Cd2SO in P-4m2
functional: SevenNet-l3i5 (machine-learned potential)
remark: doubtful: the cell and its end members may not have kept one structure
CdO–CdS mixing energy (F-43m endmembers as reference): 54.84 meV per atom